Formula	Space group	Method	Mean distance from the Mg site to its 5 nearest neighbours [Å]
PbMgS2 (lead magnesium sulfide)	#8	rev-vdW-DF2	2.767